Computed values

LAK on r2SCAN geometries run on amorphous indium gallium oxide with an atomic In:Ga ratio of 1:1, O atom (bonded to 1 In and 2 Ga; 2.64 Å from the defect) at an O vacancy with one H 2.6 Å away (charge -1; as H on metal; the missing O was bonded to 2 In and 1 Ga; the metals nearest to the vacant site are Ga at 1.6 Å, In at 1.9 Å, In at 2.0 Å, Ga at 3.6 Å and In at 3.7 Å) (remark: such values missed their lab check; a learned potential made the glass; metals trap two of the electrons, and in HSE06 such forms are almost never as stable as charge +1) finished: ¹⁷O quadrupole coupling constant (C_Q) = 3.04 MHz
LAK on r2SCAN geometries run on amorphous oxide with a metal composition of In:Ga:Zn = 3:1:2, O atom (bonded to 2 In, 1 Ga and 1 Zn; 3.34 Å from the defect) at an O vacancy (charge 0; the missing O was bonded to 4 In; nearest metals In at 2.0 Å, In at 2.1 Å, In at 2.2 Å, In at 2.6 Å and Ga at 3.5 Å) (remark: such values missed their lab check; a learned potential made the glass; includes a lasting rearrangement of the glass) finished: ¹⁷O quadrupole coupling constant (C_Q) = -2.53 MHz
HSE06 on r2SCAN geometries run on amorphous oxide with a metal composition of In:Ga:Zn = 1:4:1, O atom (bonded to 3 Ga; 3.41 Å from the defect) at interstitial H (charge +1; as a hydroxyl; nearest metals Ga at 2.3 Å, Ga at 2.4 Å, Ga at 2.7 Å, Ga at 3.0 Å and Ga at 3.0 Å) (remark: such values missed their lab check; a learned potential made the glass) finished: ¹⁷O quadrupole coupling constant (C_Q) = 6.57 MHz
HSE06 on r2SCAN geometries run on amorphous oxide with a metal composition of In:Ga:Zn = 2:1:3, O atom (bonded to 1 In and 3 Zn; 3.32 Å from the defect) at an O vacancy (charge 0; the missing O was bonded to 1 In, 1 Ga and 2 Zn; nearest metals Zn at 1.6 Å, Zn at 1.6 Å, In at 2.0 Å, Ga at 2.3 Å and Zn at 3.3 Å) (remark: such values missed their lab check; a learned potential made the glass; the sign means little, as η is near 1) finished: ¹⁷O quadrupole coupling constant (C_Q) = 2.45 MHz
LAK on r2SCAN geometries run on amorphous InGaZnO4 (cooled at 270 K/ps), O atom (bonded to 3 Ga; 2.89 Å from the defect) at an O vacancy with one H 3.6 Å away (charge -1; as H on metal; the missing O was bonded to 2 In and 1 Ga; the metals nearest to the vacant site are Zn at 1.5 Å, In at 1.9 Å, Zn at 2.1 Å, Zn at 2.6 Å and Ga at 3.0 Å) (remark: such values missed their lab check; a learned potential made the glass; metals trap two of the electrons, and in HSE06 such forms are almost never as stable as charge +1; includes a lasting rearrangement of the glass; the sign means little, as η is near 1) finished: ¹⁷O quadrupole coupling constant (C_Q) = -3.80 MHz
HSE06 on r2SCAN geometries run on amorphous Ga-Zn oxide (Ga:Zn = 5:1), O atom (neighbours Ga at 1.82 Å (which has 4 O), Ga at 1.86 Å (3 O), Zn at 1.95 Å (3 O); 2.93 Å from the defect) at an O vacancy (charge 0; the missing O was bonded to 3 Ga; nearest metals Ga at 1.4 Å, Ga at 1.6 Å, Ga at 2.6 Å, Ga at 3.3 Å and Ga at 3.3 Å) (remark: such values missed their lab check; a learned potential made the glass; includes a lasting rearrangement of the glass) finished: ¹⁷O quadrupole coupling constant (C_Q) = 5.96 MHz, asymmetry parameter η of the electric field gradient tensor = 0.38
r2SCAN run on amorphous oxide with a metal composition of In:Ga:Zn = 4:1:1, O atom (bonded to 3 In at 2.11 to 2.15 Å), defect-free, quenched sample 7 (remark: such values missed their lab check; a learned potential made the glass) finished: ¹⁷O quadrupole coupling constant (C_Q) = 5.68 MHz, asymmetry parameter η of the electric field gradient tensor = 0.26
r2SCAN run on amorphous In-Ga oxide (In:Ga = 2:1), O atom (bonded to 2 In and 1 Ga; 2.99 Å from the defect) at an O vacancy holding one H (charge +1; as H on metal; the missing O was bonded to 2 In and 1 Ga; nearest metals Ga at 1.9 Å, In at 2.1 Å, In at 2.2 Å, In at 3.4 Å and In at 3.6 Å) (remark: such values missed their lab check; a learned potential made the glass) finished: ¹⁷O quadrupole coupling constant (C_Q) = -6.26 MHz, asymmetry parameter η of the electric field gradient tensor = 0.74
LAK on r2SCAN geometries run on amorphous oxide with a metal composition of In:Ga:Zn = 1:1:2, O atom (bonded to 3 In and 1 Zn; 2.77 Å from the defect) at an O vacancy (charge +2; the missing O was bonded to 2 In and 2 Zn; nearest metals Zn at 2.3 Å, In at 2.3 Å, In at 2.4 Å, Zn at 2.9 Å and Zn at 3.2 Å) (remark: such values missed their lab check; a learned potential made the glass; includes a lasting rearrangement of the glass) finished: ¹⁷O quadrupole coupling constant (C_Q) = 1.11 MHz
r2SCAN run on amorphous In-Ga-Zn oxide (In:Ga:Zn = 2:3:1), O atom (bonded to 3 Ga at 1.81 to 1.90 Å), defect-free, quenched sample 6 (remark: such values missed their lab check; a learned potential made the glass) finished: ¹⁷O quadrupole coupling constant (C_Q) = 6.05 MHz, asymmetry parameter η of the electric field gradient tensor = 0.25
HSE06 on r2SCAN geometries run on amorphous gallium zinc oxide with an atomic Ga:Zn ratio of 1:5, O atom (bonded to 1 Ga and 3 Zn; 3.61 Å from the defect) at an O vacancy holding two H (charge +2; as one H on metal and a hydroxyl; the missing O was bonded to 1 Ga and 3 Zn; nearest metals Ga at 1.7 Å, Zn at 2.1 Å, Zn at 2.1 Å, Zn at 2.3 Å and Zn at 3.4 Å) (remark: such values missed their lab check; a learned potential made the glass) finished: ¹⁷O quadrupole coupling constant (C_Q) = 1.73 MHz
LAK on r2SCAN geometries run on amorphous In-Ga-Zn oxide (In:Ga:Zn = 10:1:1), O atom (bonded to 3 In; 2.26 Å from the defect) at an O vacancy holding two H (charge +2; as one H on metal and a hydroxyl; the missing O was bonded to 2 In and 1 Ga; nearest metals Ga at 1.8 Å, In at 2.0 Å, In at 2.3 Å, In at 3.2 Å and In at 3.5 Å) (remark: such values missed their lab check; a learned potential made the glass) finished: ¹⁷O quadrupole coupling constant (C_Q) = 3.76 MHz
HSE06 on r2SCAN geometries run on amorphous oxide with a metal composition of In:Ga:Zn = 3:1:1, O atom (bonded to 2 In and 2 Ga; 3.39 Å from the defect) at an O vacancy holding two H (charge +2; as one H on metal and a hydroxyl; the missing O was bonded to 4 In; nearest metals In at 2.1 Å, In at 2.5 Å, In at 2.6 Å, In at 3.1 Å and In at 3.7 Å) (remark: such values missed their lab check; a learned potential made the glass; the sign means little, as η is near 1) finished: ¹⁷O quadrupole coupling constant (C_Q) = 1.37 MHz
r2SCAN run on amorphous oxide with a metal composition of In:Ga:Zn = 1:2:1, O atom (bonded to 3 Ga; 3.17 Å from the defect) at an O vacancy (charge +2; the missing O was bonded to 2 Ga and 1 Zn; nearest metals Zn at 2.1 Å, Ga at 2.3 Å, Ga at 2.9 Å, Ga at 3.0 Å and Zn at 3.7 Å) (remark: such values missed their lab check; a learned potential made the glass) finished: ¹⁷O quadrupole coupling constant (C_Q) = 3.40 MHz, asymmetry parameter η of the electric field gradient tensor = 0.41
HSE06 on r2SCAN geometries run on amorphous indium gallium oxide with an atomic In:Ga ratio of 1:5, O atom (bonded to 2 In and 2 Ga; 3.32 Å from the defect) at an O vacancy (charge +2; the missing O was bonded to 1 In and 2 Ga; nearest metals Ga at 2.5 Å, In at 2.7 Å, In at 3.4 Å, Ga at 3.6 Å and Ga at 3.7 Å) (remark: such values missed their lab check; a learned potential made the glass; includes a lasting rearrangement of the glass) finished: ¹⁷O quadrupole coupling constant (C_Q) = 3.00 MHz
r2SCAN run on amorphous indium zinc oxide with an atomic In:Zn ratio of 2:1, O atom (bonded to 1 In and 3 Zn; 3.62 Å from the defect) at an O vacancy (charge 0; the missing O was bonded to 3 In and 1 Zn; nearest metals In at 1.7 Å, In at 2.2 Å, Zn at 2.3 Å, In at 2.7 Å and Zn at 3.4 Å) (remark: such values missed their lab check; a learned potential made the glass; it may ionize in a larger cell) finished: ¹⁷O quadrupole coupling constant (C_Q) = 1.48 MHz, asymmetry parameter η of the electric field gradient tensor = 0.32
HSE06 on r2SCAN geometries run on amorphous indium gallium oxide with an atomic In:Ga ratio of 1:2, O atom (bonded to 2 In and 2 Ga; 2.29 Å from the defect) at an O vacancy holding one H (charge -1; as H on metal; the missing O was bonded to 1 In and 3 Ga; nearest metals Ga at 1.7 Å, Ga at 1.9 Å, Ga at 2.2 Å, In at 2.5 Å and Ga at 3.4 Å) (remark: such values missed their lab check; a learned potential made the glass; it may ionize in a larger cell; metals trap two of the electrons, and in HSE06 such forms are almost never as stable as charge +1) finished: ¹⁷O quadrupole coupling constant (C_Q) = 2.48 MHz
LAK on r2SCAN geometries run on amorphous Ga-Zn oxide (Ga:Zn = 1:1), O atom (bonded to 2 Ga and 1 Zn; to 2 Ga and 2 Zn without the defect; 2.81 Å from the defect) at an O vacancy holding one H (charge +1; as H on metal; the missing O was bonded to 1 Ga and 2 Zn; nearest metals Zn at 1.7 Å, Zn at 2.0 Å, Ga at 2.9 Å, Ga at 3.0 Å and Ga at 3.4 Å) (remark: such values missed their lab check; a learned potential made the glass) finished: ¹⁷O quadrupole coupling constant (C_Q) = -5.73 MHz
LAK on r2SCAN geometries run on amorphous In-Ga-Zn oxide (In:Ga:Zn = 2:1:2), O atom (bonded to 1 In, 2 Ga and 1 Zn; 2.93 Å from the defect) at an O vacancy holding two H (charge +2; as one H on metal and a hydroxyl; the missing O was bonded to 1 In, 1 Ga and 1 Zn; nearest metals Ga at 1.7 Å, In at 2.3 Å, Zn at 2.4 Å, In at 3.3 Å and Zn at 3.4 Å) (remark: such values missed their lab check; a learned potential made the glass) finished: ¹⁷O quadrupole coupling constant (C_Q) = 1.26 MHz
r2SCAN run on amorphous gallium zinc oxide with an atomic Ga:Zn ratio of 2:1, O atom (bonded to 3 Ga at 1.86 to 1.91 Å), defect-free, quenched sample 4 (remark: such values missed their lab check; a learned potential made the glass) finished: ¹⁷O quadrupole coupling constant (C_Q) = 3.95 MHz, asymmetry parameter η of the electric field gradient tensor = 0.48
r2SCAN run on a-Ga2O3, O atom (bonded to 3 Ga at 1.83 to 2.01 Å) (the 2nd highest in coupling of 5 such), defect-free, quenched sample 6 (remark: such values missed their lab check; a learned potential made the glass) finished: ¹⁷O quadrupole coupling constant (C_Q) = 6.28 MHz, asymmetry parameter η of the electric field gradient tensor = 0.33
r2SCAN run on amorphous Ga-Zn oxide (Ga:Zn = 1:2), O atom (bonded to 1 Ga and 3 Zn; 3.11 Å from the defect) at an O vacancy holding one H (charge +1; as H on metal; the missing O was bonded to 1 Ga and 3 Zn; nearest metals Zn at 1.7 Å, Zn at 2.3 Å, Zn at 2.5 Å, Zn at 2.6 Å and Ga at 3.3 Å) (remark: such values missed their lab check; a learned potential made the glass; includes a lasting rearrangement of the glass) finished: ¹⁷O quadrupole coupling constant (C_Q) = 3.22 MHz, asymmetry parameter η of the electric field gradient tensor = 0.56
LAK on r2SCAN geometries run on amorphous indium zinc oxide with an atomic In:Zn ratio of 5:1, O atom (bonded to 3 In; 3.21 Å from the defect) at an O vacancy (charge 0; the missing O was bonded to 3 In and 1 Zn; nearest metals In at 2.0 Å, In at 2.2 Å, In at 2.5 Å, Zn at 3.3 Å and In at 3.5 Å) (remark: such values missed their lab check; a learned potential made the glass; it may ionize in a larger cell) finished: ¹⁷O quadrupole coupling constant (C_Q) = 4.89 MHz
HSE06 on r2SCAN geometries run on amorphous oxide with a metal composition of In:Ga:Zn = 3:2:1, O atom (bonded to 3 In and 1 Ga; 2.68 Å from the defect) at an O vacancy holding one H (charge -1; as H on metal; the missing O was bonded to 3 In; nearest metals In at 1.9 Å, In at 2.0 Å, In at 2.4 Å, In at 3.0 Å and Ga at 3.5 Å) (remark: such values missed their lab check; a learned potential made the glass; metals trap two of the electrons, and in HSE06 such forms are almost never as stable as charge +1; the sign means little, as η is near 1) finished: ¹⁷O quadrupole coupling constant (C_Q) = 2.14 MHz
HSE06 on r2SCAN geometries run on amorphous In-Ga-Zn oxide (In:Ga:Zn = 1:3:2), O atom (bonded to 2 In, 1 Ga and 1 Zn; 3.42 Å from the defect) at an O vacancy with one H 3.8 Å away (charge -1; as H on metal; the missing O was bonded to 3 Ga; the metals nearest to the vacant site are Ga at 1.4 Å, In at 2.1 Å, Zn at 2.4 Å, Ga at 3.3 Å and Ga at 3.4 Å) (remark: such values missed their lab check; a learned potential made the glass; metals trap two of the electrons, and in HSE06 such forms are almost never as stable as charge +1) finished: ¹⁷O quadrupole coupling constant (C_Q) = -2.06 MHz
HSE06 on r2SCAN geometries run on amorphous In-Zn oxide (In:Zn = 1:1), O atom (bonded to 2 In and 2 Zn; 2.93 Å from the defect) at interstitial H (charge +1; as a hydroxyl; nearest metals Zn at 2.3 Å, Zn at 2.3 Å, Zn at 2.6 Å, In at 2.6 Å and In at 2.8 Å) (remark: such values missed their lab check; a learned potential made the glass) finished: ¹⁷O quadrupole coupling constant (C_Q) = 2.88 MHz
LAK on r2SCAN geometries run on amorphous indium zinc oxide with an atomic In:Zn ratio of 1:3, O atom (bonded to 1 In and 3 Zn; 3.89 Å from the defect) at an O vacancy (charge +2; the missing O was bonded to 1 In and 3 Zn; nearest metals Zn at 2.3 Å, In at 2.3 Å, Zn at 2.6 Å, Zn at 2.7 Å and Zn at 2.7 Å) (remark: such values missed their lab check; a learned potential made the glass) finished: ¹⁷O quadrupole coupling constant (C_Q) = 1.30 MHz
LAK on r2SCAN geometries run on a-In2O3, O atom (bonded to 4 In; 3.93 Å from the defect) at interstitial H (charge -1; as a hydroxyl; nearest metals In at 2.5 Å, In at 2.6 Å, In at 2.7 Å, In at 2.8 Å and In at 2.9 Å) (remark: such values missed their lab check; a learned potential made the glass; it may ionize in a larger cell; metals trap two of the electrons, and in HSE06 such forms are almost never as stable as charge +1; includes a lasting rearrangement of the glass) finished: ¹⁷O quadrupole coupling constant (C_Q) = 1.44 MHz
r2SCAN run on amorphous oxide with a metal composition of In:Ga:Zn = 1:3:6, O atom (bonded to 1 In, 1 Ga and 1 Zn at 1.89 to 2.07 Å), defect-free, quenched sample 5 (remark: such values missed their lab check; a learned potential made the glass) finished: ¹⁷O quadrupole coupling constant (C_Q) = 3.90 MHz, asymmetry parameter η of the electric field gradient tensor = 0.56